Simulation summary

| formula | symmetry | theory | result |
|---|---|---|---|
| monoclinic GeCl3F | P2_1/c | r²SCAN+D4 | magnetization M 0.00 μ_B/atom |
| NaLaS2 | P63mc | DD-r²SCANH with spin-orbit coupling | minimum direct energy gap less the fundamental gap with the dielectric-dependent hybrid DD-r²SCANH 0.27 eV |